Computed values

We ran LC-ωPBE-D3(BJ)/SMD//B3LYP-D4 on rupture of the Si-N bond of Si(NH$_2$)$_2$(OH)-NH$_2$ (cluster model of silicon nitride) in aqueous solution by the anion HO$_2$⁻ with its O-O bond kept (3 further explicit waters, etchant at 1 mol/L, associative path) (remark: this method missed its lab check; ωB97M-V's Si-N barriers are far below those from measured etch rates) and found that its Gibbs free energy barrier at 25 °C (largest rise from the reactants or any preceding minimum) is 40.6 kJ/mol and its common logarithm of the transition-state theory (TST) rate per bond per second in 1 molar etchant at 25 °C is 5.7.

We ran RPBE on r2SCAN geometries on V$_{Ti}$-mediated Mg$_{Ti}$ diffusion in Ti$_2$CN (space group I4$_1$/amd) (an ordered alloy) (remark: the same calculation in r2SCAN missed its lab check; diffusion in real samples may be far faster) and found that its E$_a$ for diffusion, equilibrium c$_v$, vs. bulk Ti is 9.33 eV.

We ran r2SCAN+rVV10 on the etch step (*O)SiF3 + F(g) → *O• + SiF4(g) (F• breaking the last Si-O back bond, from the Si side; once the site has reacted with 2 HF) on amorphous SiO$_2$ with 4.1 F/nm² (at a site where one Si atom starts bonded to F at 1.56, F at 1.57, F at 1.57, O at 1.60 Å, 1.45 nm² cell) (remark: not checked against measurements; one patch of a glass that a learned potential made; one site of one small amorphous model; the surface is metastable, as it has a lower form) and found that its binding energy of the reactant on the surface before reaction (negative if bound) is -0.13 eV, its reaction energy from the separated reactants to the separated products is -0.51 eV, its E(adsorbed products) − E(separated reactants) is -1.01 eV and its desorption energy of the product molecule is 0.51 eV.

We ran G0W0@ωB97X-D3(BJ)//ωB97X-D3(BJ) on gaseous NbF5(PH3) (name: pentafluoro(phosphine)niobium) (remark: not checked against measurements) and found that its ionisation energy of occupied level 7, counted from the highest, degenerate levels grouped is 15.6 eV, its ionisation energy of occupied level 8, counted from the highest, degenerate levels grouped is 16.3 eV, its ionisation energy of occupied level 9, counted from the highest, degenerate levels grouped is 16.7 eV, its ionisation energy of occupied level 10, counted from the highest, degenerate levels grouped is 17.3 eV, its ionisation energy of occupied level 11, counted from the highest, degenerate levels grouped is 22.7 eV and its ionisation energy of occupied level 12, counted from the highest, degenerate levels grouped is 35.4 eV.

We ran RPBE//rev-vdW-DF2 on bond scission in adsorbed SiCl$_3$I yielding SiCl$_2$I* + Cl* on the Si/Ti-terminated (131) plane of the C54 polymorph of TiSi$_2$ (Miller indices for a < b < c) (remark: an adsorbate has partly split; it probably has a faster way to split; further bonds break past the saddle) and found that its activation energy from the adsorbed reactant is 0.14 eV.

We ran HSE06 on r2SCAN geometries on an O atom (bonded to 1 In and 2 Zn; 3.03 Å from the defect) at interstitial H (charge +1; as a hydroxyl; nearest metals Zn at 2.3 Å, Zn at 2.3 Å, Zn at 2.6 Å, Zn at 2.9 Å and In at 3.0 Å) in amorphous indium zinc oxide with an atomic In:Zn ratio of 1:1 (remark: such values missed their lab check; a learned potential made the glass) and found that its ¹⁷O QCC (C_Q) is 3.62 MHz.

We ran LAK on r2SCAN geometries on an O atom (bonded to 1 In, 1 Ga and 1 Zn; 3.83 Å from the defect) at an O vacancy with one H 3.7 Å away (charge -1; as H on metal; the missing O was bonded to 1 In, 1 Ga and 2 Zn; the metals nearest to the vacant site are Ga at 1.2 Å, Ga at 1.7 Å, Ga at 2.8 Å, Zn at 3.0 Å and In at 3.3 Å) in amorphous InGaZnO$_4$ quenched at 3 K/ps (remark: such values missed their lab check; a learned potential made the glass; it may ionize in a larger cell; metals trap two of the electrons, and in HSE06 such forms are almost never as stable as charge +1) and found that its ¹⁷O QCC (C_Q) is 4.59 MHz.

When a shorted MIM capacitor with a wurtzite AlN(0001) dielectric and W(110) electrodes (8 cation planes thick, bcc W strained to fit the film, abrupt single-domain model, polarized from bottom to top, with one N vacancy in the layer of cation plane 2 from the bottom, one per 42 Å², neutral cell) is calculated with PBEsol with a finer k-mesh on r2SCAN+rVV10 geometries (remark: not checked against measurements), the ΔE$_{vac}$ (ref. N$_2$, 0 K, uncorrected) is 4.65 eV.

When an In atom (bonded to 6 O at 2.14 to 2.28 Å) in amorphous multicomponent oxide with In, Ga and Zn cations in a mole ratio of 2:1:3 (defect-free, quenched sample 6) is calculated with r2SCAN meta-GGA (remark: such values missed their lab check, which had only other elements; a learned potential made the glass), the quadrupole coupling constant C_Q of ¹¹⁵In is -107 MHz and the asymmetry parameter of the nuclear quadrupole interaction is 0.68.

When an extra Ag atom in organosilicate low-k glass (SiCOH) with one methyl group bonded to each Si (charge 0, mean over cells' lowest sites) is calculated with r2SCAN meta-GGA (remark: the glass is a bond-switching model), the Bader charge of Ag is 0.09 e and the total magnetic moment is 1 μB.

We ran r2SCAN + T-matrix and Boltzmann transport on a palladium dopant on a gallium site (Pd$_{Ga}$) in hexagonal gallium(III) nitride (neutral, 3 unpaired electrons, 1e20 defects/cm³) (remark: this method missed its lab check; leaves out scattering by the defect's spin or reorientation) and found that its mean rate of pure mass-difference scattering of phonons by defects at 1 THz is 0.013 ns⁻¹, its mean rate of pure mass-difference scattering of phonons by defects at 1.5 THz is 0.073 ns⁻¹, its mean rate of pure mass-difference scattering of phonons by defects at 2 THz is 0.27 ns⁻¹, its mean rate of pure mass-difference scattering of phonons by defects at 3 THz is 2.3 ns⁻¹, its mean rate of pure mass-difference scattering of phonons by defects at 4 THz is 19 ns⁻¹ and its mean rate of pure mass-difference scattering of phonons by defects at 6 THz is 16 ns⁻¹.

When a molybdenum dopant on a carbon site (Mo$_{C}$) in silicon carbodiimide nitride (space group Aea2) is calculated with r2SCAN with HSE06 band edges, the E$_{ZPL}$ (hole capture, initial charge -1) is 2.99 eV, the E$_{rel}$ (h⁺ capture at q = -1) is 1.23 eV, the mean phonon energy ħω for hole capture at q = -1 is 83 meV, the classical energy barrier for hole capture by multiphonon emission at charge -1 is 0.63 eV and the luminescence band width at 300 K for capture of a hole by the defect with charge -1 is 0.79 eV.

When an O atom (bonded to 1 Ga and 2 Zn; 3.32 Å from the defect) at interstitial H (charge -1; as a hydroxyl; nearest metals Zn at 2.2 Å, Zn at 2.3 Å, Zn at 2.4 Å, Zn at 2.5 Å and Zn at 2.8 Å) in amorphous gallium zinc oxide with an atomic Ga:Zn ratio of 1:1 is calculated with r2SCAN meta-GGA (remark: such values missed their lab check; a learned potential made the glass; metals trap two of the electrons; includes a lasting rearrangement of the glass), the ¹⁷O QCC (C_Q) is 5.04 MHz and the asymmetry parameter of the nuclear quadrupole interaction is 0.88.

When a bilayer of α-In2Se3-type Al2Te3 (fourfold side down) on α-In2Se3-type Al2Te3 (fourfold side up) in AcBbA CbBaC stacking (sites lettered from the bottom, anions in capitals) is calculated with DFT-LDA (remark: not checked against measurements), the vacuum-aligned VBM (upper-side vacuum) is -5.691 eV and the conduction-band minimum (CBM) measured from the upper-surface vacuum level is -5.027 eV.

When a Ga atom (neighbours O at 1.90, 1.91, 1.97 and 2.08 Å; H at 1.59 Å; nearest metal Ga at 2.90 Å; 1.59 Å from the defect) at an O vacancy holding two H (charge +2; as one H on metal and a hydroxyl; the missing O was bonded to 2 Ga and 1 Zn; nearest metals Ga at 1.9 Å, Ga at 1.9 Å, Ga at 2.9 Å, Zn at 3.0 Å and Zn at 3.3 Å) in amorphous gallium zinc oxide with an atomic Ga:Zn ratio of 1:2 is calculated with HSE06 ΔSCF on r2SCAN geometries (remark: not checked against measurements; a learned potential made the glass; without the cell's charged background, about 0.2 eV higher per unit of positive charge), the ΔE$_B$(Ga 2p) with respect to the pristine-film Ga average is 0.09 eV.

We ran r2SCAN ΔSCF on r2SCAN+rVV10 geometries on a Cl atom (bonded to Zr, and to 2 Hf of the surface) of intact adsorbed ZrCl4 on amorphous HfO$_2$ with 6.7 F atoms/nm² (coverage 0.84 per nm²) (remark: its lab check passed, but had no case like this; one small patch, and a learned potential made the glass; the surface is metastable, as it has a lower form; a bond of the surface opens) and found that its binding energy E$_b$ of the chlorine 2p3/2 level with respect to the vacuum level of the surface without adsorbates (calibrated to one measured line) is 205.01 eV.

We ran HSE06-D3(BJ)//r2SCAN+rVV10 on the reaction In(CH3)3(g) + H* → In(CH3)2* + CH4(g) (exchange with a surface group; the molecule's C atom bonds to the surface group's H atom, and the rest of the molecule stays on the surface) at a surface N atom on H-covered InN(000-1) (H on three top atoms in four, 1.30 nm² cell) (remark: not checked against measurements) and found that its energy barrier measured from the adsorbed state is 1.57 eV, its E$_{TS}$ relative to separated reactants is -0.45 eV and its E$_b$,rev referenced to the adsorbed products is 0.59 eV.

When a single Cu adatom at a close-packed step of V(110) is calculated with r2SCAN+rVV10 (remark: this method missed its lab check on barriers; the program warned about an electronic state), the terrace migration energy for hopping, upper terrace is 0.290 eV, the step-edge crossing barrier for a downward hop, referenced to the adatom at the upper edge is 1.022 eV, the Schwoebel barrier for hopping over the step edge (descent saddle less terrace saddle) is 0.905 eV, the energy barrier for an adatom at the upper step edge to descend by exchange with a step-edge atom is 0.386 eV and the ES barrier for descent by exchange, E$_{saddle}$(step) − E$_{saddle}$(terrace) is 0.268 eV.

When one iodine atom captured by a single vacancy in tungsten (space group Pm-3n) (the lowest of the inequivalent W sites, I next to 14 W, including the vacancy's formation, I taken from HI with release of H2) is calculated with r2SCAN meta-GGA (remark: not checked against measurements), the heat of solution without zero-point correction is 5.25 eV and the zero-point-corrected energy of solution ΔE$_{sol}$ is 5.27 eV.

When gaseous HfF4(CO) (name: carbonyltetrafluorohafnium) is calculated with G0W0@ωB97X-D3(BJ)//ωB97X-D3(BJ) (remark: not checked against measurements), the ionisation energy of occupied level 7, counted from the highest, degenerate levels grouped is 21.1 eV, the ionisation energy of occupied level 8, counted from the highest, degenerate levels grouped is 35.9 eV, the ionisation energy of occupied level 9, counted from the highest, degenerate levels grouped is 36.5 eV and the ionisation energy of occupied level 10, counted from the highest, degenerate levels grouped is 37.1 eV.

We ran PBEsol on HSE06 geometries on a complex of a nitrogen dopant on an oxygen site and a titanium dopant on a zirconium site (N$_{O}$–Ti$_{Zr}$) in monoclinic zirconium dioxide (charge +2, spin 1/2, on the O site with 3 Zr at a mean 2.09 Å, about C1 symmetry, nucleus: Zr with 7 O at 2.02 to 2.29 Å, 3.07 Å from the atom with the most spin) and found that its ∫(ρ↑ − ρ↓) dV over the atom's Voronoi cell is 0.015 electrons.

When gaseous CoCp(NCMe) (name: (acetonitrile)(cyclopentadienyl)cobalt) is calculated with PBE0-D3(BJ)//ωB97X-D3(BJ) (remark: not checked against measurements), the VDE (anion) is 0.85 eV.

We ran r2SCAN molecular dynamics on one impact of a neutral 25 eV Ne atom on Si(100)-(2×1) with F-saturated dimers (1 F on each dimer Si) (incident along the normal, aimed at a point 0.1 Å from the highest Si atom, on a line that passes 0.59 Å from F 1.5 Å above the top and 0.10 Å from Si at the top, slab at 0 K, depths below the host's highest atom, negative above it) (remark: one trajectory, not a mean) and found that its projectile depth at 0.8 fs is -4.24 angstrom, its projectile depth at 5.1 fs is -3.59 angstrom, its projectile depth at 9.3 fs is -2.94 angstrom, its projectile depth at 13.4 fs is -2.45 angstrom, its projectile depth at 15.9 fs is -2.28 angstrom and its projectile depth at 23.6 fs is -1.96 angstrom.

When the band of the wag of NH2 bonded to Al (mixed with the torsion of NH2 bonded to Al; the 3rd highest in wavenumber of 4 such; 3 modes per cell) on AlN(0001) surface with 75% of the surface Al sites terminated by NH$_2$ and 25% by NH$_3$ (1.0 nm² cell) is calculated with rev-vdW-DF2 (remark: the slab has an unscreened polarization field), the intensity-weighted mean harmonic frequency is 610 cm⁻¹.